First-principles data

Ba2Ga3Si [Fmmm], neutral vacant Ga site (site 1 of 2), 24-atom cell, from the pure elements; vdW-DF (remark: doubtful: it includes the strain energy of another functional's geometry); formation energy E_f: 1.6 eV